Simulation summary

Within DD-r²SCAN, a W–Ca defect pair (W_Hf–Ca_Hf) in baddeleyite-type HfO2 (in its lowest form at each charge) (remark: not checked against measurements) is found to have a trace of the relaxation volume tensor for q = -2, EF at the VBM of 8.0 Å³ and a defect relaxation volume in charge state -2 at EF = E_CBM of 5.5 Å³.